Computed values

* Hf0.5Zr0.5O2 (polar orthorhombic, No. 29) doped with Y and Ta on 12.5% and 12.5% of the cation sites respectively, at zero stress, single quasirandom Hf12Zr12Y4Ta4O64 supercell without domain walls, tensor axes: 1 long axis, 3 along P (P = 0 in fluorite): DFT (LDA) (remark: not checked against measurements) elastic stiffness C44 88 GPa, elastic stiffness C55 91 GPa, elastic stiffness C66 131 GPa
* polar orthorhombic Hf0.5Zr0.5O2 (space group Pca2₁), (011) layer strained biaxially by -1%, random alloy modelled by a single Hf16Zr16O64 SQS, no domain walls, long axis as 1 and polarization direction as 3, fluorite taken as the nonpolar reference: DFT (r2SCAN) (remark: not checked against measurements) elastic stiffness C44 92 GPa, elastic stiffness C55 95 GPa, elastic stiffness C66 136 GPa
* polar orthorhombic HfO2 (space group 29) with a cation-site Zr fraction of 75%, at zero stress, single quasirandom Zr24Hf8O64 supercell without domain walls, tensor axes: 1 long axis, 3 along P (P = 0 in fluorite): DFT (LDA) (remark: not checked against measurements) elastic stiffness C44 89 GPa, elastic stiffness C55 96 GPa, elastic stiffness C66 135 GPa
* polar orthorhombic (Pca21) HfO2 with Pb on 3.12% of the cation sites and compensating vacancies on 1.56% of the O sites, at zero stress, single quasirandom Hf31PbO63 supercell without domain walls, tensor axes: 1 long axis, 3 along P (P = 0 in fluorite): DFT (LDA) (remark: not checked against measurements) elastic stiffness C44 92 GPa, elastic stiffness C55 95 GPa, elastic stiffness C66 130 GPa